Task: estimate the HSE06-D3(BJ)//r²SCAN+rVV10 result for gaseous AlH2F (remark: only r2SCAN+rVV10 has a lab check's verdict).
Answer: dimerization energy per dimer, negative if bound -1.93 eV

Task: estimate the RPBE//r²SCAN+rVV10 result for gaseous GaH2F (remark: only r2SCAN+rVV10 has a lab check's verdict).
Answer: dimerization energy per dimer, negative if bound -1.21 eV

Q: What does HSE06-D3(BJ)//r²SCAN+rVV10 give for gaseous InH3 (remark: only r2SCAN+rVV10 has a lab check's verdict)?
A: The dimerization energy per dimer, negative if bound is -1.11 eV.